Computed values

Crystal & Space group & Functional & Remark & Enthalpy of mixing ΔH$_{mix}$ from the P42/mnm end members FeAl$_3$ and RuAl$_3$ [meV/atom] \\
\hline
FeRuAl$_6$ & Pmn2$_1$ & r²SCAN-L & doubtful: it includes the strain energy of another functional's geometry & 5.902 \\